Computed values

an O vacancy near the interface of amorphous La2O3 on amorphous SiO2, 6.1 Å into the amorphous La2O3 from interface 1; TASK (remark: one site in one model; shallow levels aren't counted; a nearby site is lower; a lower state of another sort isn't counted; includes a wider rearrangement of the stack; a lower structure may be missing); equilibrium charge state for EF = E_VBM of a-La2O3: 2 e; equilibrium defect charge in the n-type limit, EF = EC of amorphous La2O3: -1 e